First-principles data

- Ca2Au3In4Si2 [Cmmm]: r²SCAN colour CIELAB (L*) 79, colour CIELAB (a*) 1, colour CIELAB (b*) -3, colour CIELAB (C*) 3
- triclinic C$_7$H$_3$OClF$_2$ [P$\bar{1}$, No. 2]: r²SCAN+rVV10 mean Bader charge (C) 0.35 e, mean Bader charge (H) 0.11 e, mean Bader charge (O) -1.16 e, mean Bader charge (Cl) -0.24 e, mean Bader charge (F) -0.68 e
- tetragonal AuCa$_2$Pt$_3$Si$_4$ [P$\bar{4}$m2, No. 115]: r²SCAN computed band gap 0.00 eV
- tetragonal FeTiZn [I4mm, No. 107]: r²SCAN site moments (Ti) -0.83 μB, site moments (Fe) 2.35 μB, site moments (Zn) -0.06 μB
- rhombohedral HfMg$_2$Ni$_9$ [R$\bar{3}$m, No. 166]: r²SCAN magnetisation 0.21 T, spin polarisation at Fermi level -48 %
- hexagonal IrMnSi [P$\bar{6}$2m, No. 189]: r²SCAN states at Fermi level with spin-orbit coupling 0.26 per eV per atom, cohesive energy with spin-orbit coupling 5.42 eV/atom
- cubic Ba$_2$O$_6$RhY [Fm$\bar{3}$m, No. 225]: r²SCAN states at the Fermi level per eV per atom of its element (Ba 5d) 0.062, states at the Fermi level per eV per atom of its element (Y 4d) 0.089, states at the Fermi level per eV per atom of its element (Rh 4d) 1.70, states at the Fermi level per eV per atom of its element (O 2p) 0.22
- cubic Cs$_2$F$_6$LuTl [Fm$\bar{3}$m, No. 225]: r²SCAN energy above hull 8 meV/atom, cohesive energy 4.64 eV/atom, density 5.75 g/cm³, formation energy with spin-orbit coupling -3.312 eV/atom